Calculated properties

| Formula | System | Functional | Remark | Result |
|---|---|---|---|---|
| amorphous ternary oxide containing indium and gallium in a mole ratio of 1 to 1 | In atom (neighbours O at 2.07, 2.13, 2.14, 2.31, 2.40 and 2.44 Å; nearest metal In at 3.11 Å; 4.79 Å from the defect) at an O vacancy (charge +1; the missing O was bonded to 3 In; nearest metals In at 2.0 Å, In at 2.0 Å, In at 2.4 Å, Ga at 3.2 Å and In at 3.5 Å) | LAK on r2SCAN geometries | a learned potential made the glass; this form is never the stable one in HSE06 | atomic s spin population ρs in the PAW sphere 0.004 electrons; on-site p spin magnetisation within the PAW radius 0.003 electrons; spin-up minus spin-down d occupation in the atom's PAW sphere 0.001 electrons |
| free-standing 2H-MoSe₂ monolayer with N replacing one Se atom and a neighbouring Se atom missing from the same plane | - | rev-vdW-DF2 | not checked against measurements | E_bind (energy cost of separating the pair) for neutral pair from neutral constituents 0.08 eV |